First-principles data

- YCo3OsB4 [Pc], no spin: DFT (r2SCAN) theoretical density 8.61 g/cc, E_coh per atom 6.12 eV atom⁻¹, total density of states (TDOS) at EF 0.532 per eV per atom